LDA predicts that a CdSnGe₂O₆(010) slab (C2/c, No. 15) (10.0 Å thick layer) (remark: doubtful: it includes the strain energy of another functional's geometry) has a surface energy per unit area of 0.64 J/m^2. PBEsol gives Li incorporated on the Ni sublattice (next to 4 Fe, 6 Ni and 2 Pd) in Fe₂Pt₂PdNi₃ (P4mm, No. 99) (1 of 12 replaced) an electronic density of states near the Fermi level (within about 0.4 eV) of 0.937 states/eV per atom, a spin polarization near the Fermi level of -56.10 %, a net magnetic moment of the simulation cell (spin only) of 35.68 Bohr magnetons and a maximum spin magnetic moment on a single atom of 3.125 Bohr magnetons. HISS gives Zr₆FeBi₂ (P31m, No. 157) an electronic density of states near the Fermi level (within about 0.4 eV) of 0.576 states/eV per atom. r2SCAN+rVV10 gives the (100) surface of VCr8 (I4/mmm) (4.2 Å film) (remark: doubtful: the cells may be in different spin or electronic states, so their differences needn't come from the stated change) an electronic density of states near the Fermi level (within about 0.2 eV) of 0.757 states/eV per atom.